First-principles data

When CoNb3Ni2Si3 (P3m1) (on the lattice of V3CoNi2Si3) is calculated with PBEsol, the near-Fermi-level density of states (DOS, window half-width ≈ 0.2 eV) is 0.460 states/eV per atom.
We ran r2SCAN on Ga2STe (P4/mmm) and found that its near-Fermi-level density of states (DOS, window half-width ≈ 0.2 eV) is 0.326 states/eV per atom.
We ran TM on GePdPt (P6_3mc) and found that its near-Fermi-level density of states (DOS, window half-width ≈ 0.2 eV) is 0.333 states/eV per atom.
When B4Mn2Nb (Immm) is calculated with LDA, the near-Fermi-level density of states (DOS, window half-width ≈ 0.2 eV) is 0.414 states/eV per atom, the spin polarization around the Fermi energy is -7.04 % and the largest atomic spin magnetic moment is 1.765 μB.
When Pt4Ta3 (I4/mmm) is calculated with r2SCAN, the near-Fermi-level density of states (DOS, window half-width ≈ 0.2 eV) is 0.449 states/eV per atom.
When FeIr4La2Sn3 (P-4m2) (on the lattice of La2FeIr4Ge3) is calculated with mBEEF, the near-Fermi-level density of states (DOS, window half-width ≈ 0.2 eV) is 0.574 states/eV per atom, the spin polarization around the Fermi energy is -20.60 % and the largest atomic spin magnetic moment is 2.749 μB.
When Ca3N2NiO (P4/mmm) is calculated with SOGGA (remark: not the ground state), the near-Fermi-level density of states (DOS, window half-width ≈ 0.2 eV) is 0.280 states/eV per atom, the spin polarization around the Fermi energy is -27.57 % and the largest atomic spin magnetic moment is 0.893 μB.
When InMg3Pb2Pd2Ru (Amm2) (on the lattice of Mg3RuPd2InGe2) is calculated with r²SCAN+rVV10+SOC (remark: doubtful), the near-Fermi-level density of states (DOS, window half-width ≈ 0.2 eV) is 0.363 states/eV per atom.
We ran r2SCAN on orthorhombic Cu2GeSe3 (Imm2) and found that its near-Fermi-level density of states (DOS, window half-width ≈ 0.2 eV) is 0.129 states/eV per atom.
When Al3Fe5 (Cmmm) (+1.5% uniaxial strain along [001], other dimensions held) is calculated with HISS (remark: doubtful: the cells may be in different spin or electronic states, so their differences needn't come from the stated change), the near-Fermi-level density of states (DOS, window half-width ≈ 0.2 eV) is 0.225 states/eV per atom, the spin polarization around the Fermi energy is 11.81 % and the largest atomic spin magnetic moment is 2.880 μB.
We ran r2SCAN on Al4HfZr (F-43m) and found that its near-Fermi-level density of states (DOS, window half-width ≈ 0.2 eV) is 0.320 states/eV per atom.
We ran SCAN+rVV10 on As2LaNi (P4/nmm) (+2% biaxial strain in the (001) plane) and found that its near-Fermi-level density of states (DOS, window half-width ≈ 0.2 eV) is 0.638 states/eV per atom.
We ran LDA on Au2CdPbS3Te (Cm) (on the lattice of Ag2CdPbS3Te) (remark: doubtful: a control may not isolate what it is meant to, or may not be quite as described) and found that its near-Fermi-level density of states (DOS, window half-width ≈ 0.2 eV) is 0.393 states/eV per atom.
When NiAu2CuIn2 (P3m1) is calculated with HSE06, the near-Fermi-level density of states (DOS, window half-width ≈ 0.2 eV) is 0.236 states/eV per atom.
We ran vdW-DF-C09 on HfSSe3Ti (Pm) (+4.5% shear strain between [010] and [100]) and found that its near-Fermi-level density of states (DOS, window half-width ≈ 0.2 eV) is 0.127 states/eV per atom.
We ran r2SCAN on CoCuIrW (F-43m) and found that its near-Fermi-level density of states (DOS, window half-width ≈ 0.2 eV) is 0.559 states/eV per atom, its mean Fermi velocity ⟨v_F⟩ is 3.108 10⁵ m/s, its spin polarization around the Fermi energy is 63.99 % and its largest atomic spin magnetic moment is 1.404 μB.
We ran r2SCAN on P5Ta4 (I4/m) and found that its near-Fermi-level density of states (DOS, window half-width ≈ 0.2 eV) is 0.442 states/eV per atom.
We ran HSE06 on tin monosulfide (SnS) (P6_3/mmc) (at 1.5 GPa) and found that its near-Fermi-level density of states (DOS, window half-width ≈ 0.2 eV) is 0.158 states/eV per atom and its mean Fermi velocity ⟨v_F⟩ is 7.510 10⁵ m/s.
We ran MS-PBEl on As2CuZr2 (P6_3/mmc) and found that its near-Fermi-level density of states (DOS, window half-width ≈ 0.2 eV) is 0.519 states/eV per atom.
When AgIn5La (P4/mmm) (-2.25% biaxial strain in the (001) plane) is calculated with PBEsol (remark: doubtful), the near-Fermi-level density of states (DOS, window half-width ≈ 0.2 eV) is 0.431 states/eV per atom.
We ran LDA (VWN) on NiO2Pr (P4/mmm) and found that its near-Fermi-level density of states (DOS, window half-width ≈ 0.2 eV) is 2.441 states/eV per atom, its mean Fermi velocity ⟨v_F⟩ is 0.736 10⁵ m/s, its spin polarization around the Fermi energy is 88.67 % and its largest atomic spin magnetic moment is 1.900 μB.
When Al5Cu2Ir2Ni (Cm) (+3% biaxial strain in the (010) plane, other dimensions held) is calculated with HSE06, the near-Fermi-level density of states (DOS, window half-width ≈ 0.2 eV) is 0.283 states/eV per atom.
When ScSeY (P4/nmm) is calculated with r2SCAN, the near-Fermi-level density of states (DOS, window half-width ≈ 0.2 eV) is 0.761 states/eV per atom.
We ran r2SCAN on CTlY3 (Pm-3m) (on the lattice of Sc3TlC) and found that its near-Fermi-level density of states (DOS, window half-width ≈ 0.2 eV) is 0.158 states/eV per atom, its Voigt–Reuss–Hill shear modulus is 107.6 GPa, its Young's modulus (Voigt–Reuss–Hill average) is 270.6 GPa, its stiffness matrix element C11 is 359.0 GPa, its stiffness matrix element C12 is 99.62 GPa and its stiffness matrix element C44 is 94.93 GPa.
We ran PBEsol on Co4Rh (I4/m) and found that its near-Fermi-level density of states (DOS, window half-width ≈ 0.2 eV) is 1.313 states/eV per atom, its spin polarization around the Fermi energy is -50.02 %, its largest atomic spin magnetic moment is 1.702 μB, its magnetocrystalline anisotropy energy (positive for an easy axis) is -0.018 meV per atom, its uniaxial magnetocrystalline anisotropy constant K_u (positive for easy axis) is -0.258 MJ/m³ and its orbital magnetic moment of the most magnetic element is 0.075 μB.
When Au5GeZn4 (P4/mmm) (at 16 GPa) is calculated with mBEEF, the near-Fermi-level density of states (DOS, window half-width ≈ 0.2 eV) is 0.208 states/eV per atom.
We ran r2SCAN on Au5Cr (Cmmm) (-3.6% uniaxial strain along [010]) and found that its near-Fermi-level density of states (DOS, window half-width ≈ 0.2 eV) is 0.306 states/eV per atom, its spin polarization around the Fermi energy is -5.85 % and its largest atomic spin magnetic moment is 3.894 μB.
When C2GeSi7 (Imm2) (at 6 GPa) is calculated with PBEsol, the near-Fermi-level density of states (DOS, window half-width ≈ 0.2 eV) is 0.228 states/eV per atom.
We ran PBEsol on A15 V3Au (Pm-3n) and found that its near-Fermi-level density of states (DOS, window half-width ≈ 0.2 eV) is 1.747 states/eV per atom.
When Ga2Rh2Sn (P-3m1) is calculated with r2SCAN, the near-Fermi-level density of states (DOS, window half-width ≈ 0.2 eV) is 0.470 states/eV per atom, the Voigt–Reuss–Hill shear modulus is 43.99 GPa, the Young's modulus (Voigt–Reuss–Hill average) is 119.6 GPa, the stiffness matrix element C11 is 209.1 GPa, the stiffness matrix element C12 is 92.22 GPa and the stiffness matrix element C13 is 107.4 GPa.
We ran PBEsol on Co4FeMn4Pt (P4mm) and found that its near-Fermi-level density of states (DOS, window half-width ≈ 0.2 eV) is 1.000 states/eV per atom, its spin polarization around the Fermi energy is 54.21 %, its Voigt–Reuss–Hill shear modulus is 97.32 GPa, its Young's modulus (Voigt–Reuss–Hill average) is 254.2 GPa, its stiffness matrix element C11 is 299.6 GPa and its stiffness matrix element C12 is 162.9 GPa.
We ran optPBE-vdW on Ge4Ni2Pt (R-3m) (-1.2% biaxial strain in the (0001) plane) and found that its near-Fermi-level density of states (DOS, window half-width ≈ 0.2 eV) is 0.385 states/eV per atom, its E(ε) − E(0) is 3.469 meV per atom and its mean in-plane normal stress in the tension-positive convention is -2.795 GPa.